Formula & Space group & Theory & Formation energy per atom [eV/atom] \\
\hline
Ge$_4$SSe$_2$Te & Cmmm & r2SCAN meta-GGA & -0.1 \\
V$_2$Ru & P4/mmm & SevenNet-l3i5 (machine-learned potential) & -0.2 \\